Computed values

Task: estimate the HISS + one-dimensional multiphonon theory with HSE06 coupling result for a substitutional Ir atom (IrGe) in diamond-cubic Ge [Fd-3m, #227] (spin magnetic moments of 0 and 1 μB in charge states +1 and 0, respectively) (remark: the carrier changes its orbital on the way; other routes probably dominate; such values missed their lab check badly, and real capture can be far faster).
Answer: direct NMP hole capture cross section, 300 K, charge state 0 6e-16 cm²

Q: What does r2SCAN + one-dimensional multiphonon theory with HSE06 coupling give for vanadium at an interstitial site in Si-I (spin magnetic moments of 3 and 4 μB in charge states +2 and +1, respectively) (remark: this level is far from its measurements; other routes probably dominate; such values missed their lab check badly, and real capture can be far faster)?
A: The direct NMP hole capture cross section, 300 K, charge state +1 is 5.1e-23 cm².

Q: What does HISS + one-dimensional multiphonon theory with HSE06 coupling give for La on Hf's site next to a vacancy of O in monoclinic HfO2 [P21/c] (on the O site with 3 Hf neighbours at a mean 2.08 Å, net spin 1 μB at charge 0 and 0 μB at charge -1) (remark: other routes probably dominate; such values missed their lab check badly, and real capture can be far faster)?
A: The σn (direct multiphonon, 300 K, q = 0) is 5.2e-17 cm².

Q: What does HSE06 + one-dimensional multiphonon theory give for a Ga vacancy (VGa) in beta-Ga2O3 (Ga site with O coordination number 4 and average bond distance 1.84 Å, supercell moment 3 μB for charge +2, 2 μB for charge +1) (remark: the same atoms are lower as another defect; the spin is unsure; the host also self-traps holes; the repulsion is overstated; such values missed their lab check badly, and real capture can be far faster)?
A: The direct NMP hole capture cross section, 300 K, charge state +1 is 8e-22 cm², the direct NMP hole capture cross section, 150 K, charge state +1 is 3e-24 cm², the direct NMP hole capture cross section, 450 K, charge state +1 is 1.2e-20 cm², the direct multiphonon hole capture coefficient at 300 K for the defect in charge state +1 is 4.9e-15 cm³/s and the activation energy of the hole capture cross section near 300 K for charge state +1 is 0.19 eV.

Task: estimate the HSE06 + one-dimensional multiphonon theory result for P at the N position (PN) in β-Si3N4 (at the N site with 3 Si neighbors (average distance 1.74 Å), spin moment 1 μB in the -1 charge state and 0 μB in the -2 charge state, with the -2 charge state in a metastable structure) (remark: one charge is never the lowest (negative U); such values missed their lab check badly, and real capture can be far faster).
Answer: σn (direct multiphonon, 300 K, q = -1) 1.8e-19 cm², σn (direct multiphonon, 150 K, q = -1) 3.9e-21 cm², σn (direct multiphonon, 450 K, q = -1) 1.3e-18 cm², direct multiphonon rate coefficient for electron capture at T = 300 K into the defect with initial charge q = -1 2.5e-12 cm³/s and local Arrhenius activation energy of the electron-capture cross-section σn at about 300 K, trap charge -1 before capture 0.14 eV

Task: estimate the r2SCAN + one-dimensional multiphonon theory with HSE06 coupling result for a Li–vacancy defect pair (LiZn–VIn) in InGaZnO4 [P2/m, #10] (cation-ordered structure, In site coordinated by 6 O, average distance 2.19 Å, total magnetic moment 2 μB for q = 0 and 1 μB for q = -1) (remark: the same atoms are lower as another defect; from an extrapolated curve; near or past the s-wave limit, so it only shows fast capture; such values missed their lab check badly, and real capture can be far faster).
Answer: direct NMP hole capture cross section, 300 K, charge state -1 5.3e-14 cm²

Task: estimate the HSE06 + one-dimensional multiphonon theory result for Bi at the Si position (BiSi) in low quartz (SiO2) (spin magnetic moments of 1 and 0 μB in charge states 0 and -1, respectively) (remark: one vibration describes it poorly; other routes probably dominate; such values missed their lab check badly, and real capture can be far faster).
Answer: direct NMP hole capture cross section, 300 K, charge state -1 1.4e-22 cm², direct NMP hole capture cross section, 150 K, charge state -1 1.3e-22 cm², direct NMP hole capture cross section, 450 K, charge state -1 2.5e-22 cm², direct multiphonon hole capture coefficient at 300 K for the defect in charge state -1 7.9e-16 cm³/s and activation energy of the hole capture cross section near 300 K for charge state -1 0.02 eV

Q: What does r2SCAN + one-dimensional multiphonon theory with HSE06 coupling give for Sn at the Si position (SnSi) in sinoite (Si2N2O) (spin magnetic moments of 0 and 1 μB in charge states 0 and -1, respectively) (remark: one charge is never the lowest (negative U); near or past the s-wave limit, so it only shows fast capture; such values missed their lab check badly, and real capture can be far faster)?
A: The σn (direct multiphonon, 300 K, q = 0) is 1.6e-13 cm².

Task: estimate the HSE06 + one-dimensional multiphonon theory result for Ni at the Si position (NiSi) in 4H-SiC (Si_h site, net magnetic moment 2 μB when the charge is 0 and 3 μB when it is -1) (remark: from an extrapolated curve; other routes probably dominate; such values missed their lab check badly, and real capture can be far faster).
Answer: direct NMP hole capture cross section, 300 K, charge state -1 3.5e-15 cm², direct NMP hole capture cross section, 150 K, charge state -1 5.6e-15 cm², direct NMP hole capture cross section, 450 K, charge state -1 3.5e-15 cm², direct multiphonon hole capture coefficient at 300 K for the defect in charge state -1 3.2e-08 cm³/s and activation energy of the hole capture cross section near 300 K for charge state -1 -0.01 eV

Task: estimate the r2SCAN + one-dimensional multiphonon theory with HSE06 coupling result for In at the Zr position (InZr) in monoclinic ZrO2 [P21/c, #14] (spin magnetic moments of 1 and 0 μB in charge states 0 and -1, respectively) (remark: the same atoms are lower as another defect; depends on the cell's size; the host also self-traps holes; from an extrapolated curve; near or past the s-wave limit, so it only shows fast capture; such values missed their lab check badly, and real capture can be far faster).
Answer: direct NMP hole capture cross section, 300 K, charge state -1 2.2e-14 cm²

Q: What does HSE06 + one-dimensional multiphonon theory give for a vacancy of O in cubic Y2O3 [Ia-3] (net spin 1 μB at charge +1 and 0 μB at charge 0) (remark: other routes probably dominate; such values missed their lab check badly, and real capture can be far faster)?
A: The σn (direct multiphonon, 300 K, q = +1) is 9.4e-15 cm², the σn (direct multiphonon, 150 K, q = +1) is 8.9e-15 cm², the σn (direct multiphonon, 450 K, q = +1) is 1.3e-14 cm², the direct multiphonon rate coefficient for electron capture at T = 300 K into the defect with initial charge q = +1 is 1.5e-07 cm³/s and the local Arrhenius activation energy of the electron-capture cross-section σn at about 300 K, trap charge +1 before capture is 0.02 eV.

Q: What does r2SCAN + one-dimensional multiphonon theory with HSE06 coupling give for a vacancy of Ga in wurtzite GaN [P63mc] (net spin 2 μB at charge -1 and 1 μB at charge -2) (remark: such values missed their lab check badly, and real capture can be far faster)?
A: The σn (direct multiphonon, 300 K, q = -1) is 7.7e-23 cm².

Q: What does HISS + one-dimensional multiphonon theory with HSE06 coupling give for P at the O position (PO) in B1 MgO (spin magnetic moments of 1 and 2 μB in charge states +2 and +1, respectively) (remark: one charge is never the lowest (negative U); a lower electronic state was found; one vibration describes it poorly; other routes probably dominate; such values missed their lab check badly, and real capture can be far faster)?
A: The σn (direct multiphonon, 300 K, q = +2) is 4.1e-19 cm².

Task: estimate the DD-r2SCAN + one-dimensional multiphonon theory with HSE06 coupling result for a Si vacancy (VSi) in hafnon (HfSiO4) (M_tot = 1 μ_B at q = -1, M_tot = 2 μ_B at q = -2, metastable state at q = -2) (remark: one charge is never the lowest (negative U); the repulsion is overstated; such values missed their lab check badly, and real capture can be far faster).
Answer: σn (direct multiphonon, 300 K, q = -1) 2.8e-20 cm²

Task: estimate the r2SCAN + one-dimensional multiphonon theory with HSE06 coupling result for F at an interstitial site (F_i) in zinc-blende Si0.5Ge0.5 [F-43m, #216] (ordered-alloy cell, N↑ − N↓ equivalent to 0 μB with defect charge +1 and 1 μB with defect charge 0) (remark: the same atoms are lower as another defect; one charge is never the lowest (negative U); from an extrapolated curve; near or past the s-wave limit, so it only shows fast capture; such values missed their lab check badly, and real capture can be far faster).
Answer: σn (direct multiphonon, 300 K, q = +1) 8e-13 cm²

Task: estimate the HSE06 + one-dimensional multiphonon theory result for Au at the In position (AuIn) in ZB InP (spin magnetic moments of 3 and 2 μB in charge states +1 and 0, respectively) (remark: the spin is unsure; such values missed their lab check badly, and real capture can be far faster).
Answer: direct NMP hole capture cross section, 300 K, charge state 0 1.2e-14 cm², direct NMP hole capture cross section, 150 K, charge state 0 1.4e-14 cm², direct NMP hole capture cross section, 450 K, charge state 0 1e-14 cm², direct multiphonon hole capture coefficient at 300 K for the defect in charge state 0 1.7e-07 cm³/s and activation energy of the hole capture cross section near 300 K for charge state 0 -0.01 eV